Task: estimate the HSE06 result for Sc2GaN3 [I4/mmm] (+2% biaxial strain in the (001) plane, other dimensions held).
Answer: calculated lowest direct bandgap 1.641 eV, E(ε) − E(0) 12.00 meV per atom and average in-plane normal stress (+ tensile, − compressive) 8.601 GPa

Q: What does mBJ give for SrBi₂O₆ [P-31m]?
A: The calculated lowest direct bandgap is 2.631 eV.